Crystal & Case & Functional & Remark & Result \\
\hline
an O vacancy with added Cl near the interface of amorphous HfO2 on amorphous SiO2 & 2.7 Å into the amorphous HfO2 from interface 1 & HISS & one site in one model; involves a charge at which the stack's own anions bond to each other; the same calculation in HSE06 missed its lab check & defect level (+3/+1) above E$_{V}$ of a-HfO$_{2}$ 1.23 eV \\
interstitial O atom in the vicinity of the a-HfO$_{2}$/a-Al$_{2}$O$_{3}$ interface & 1.8 Å from interface 1 in a-HfO$_{2}$, coordinated by 2 Al and 1 O in the +2 charge state and by 4 Al in the -2 charge state & HISS & one site in one model; the defect moves or rebonds away from this site; its depth differs with its charge; the same calculation in HSE06 missed its lab check & defect level (+2/0) above E$_{V}$ of a-HfO$_{2}$ 1.05 eV \\